DFT results

ordered Al0.75In0.25P [P-43m], -1% uniaxial strain along [001] / PBEsol / density 3.082 g/cm³ / mean distance to the nearest neighbour 2.394 Å / shortest distance from Al to its first shell of neighbours 2.377 Å / longest distance from Al to its first shell of neighbours 2.377 Å / mean transverse strain 0.351 %
NaKSe [F-43m] / r2SCAN / density 2.407 g/cm³ / mean distance to the nearest neighbour 3.162 Å / lattice constant a 7.301 Å / mean distance from the K site to its 4 nearest neighbours 3.162 Å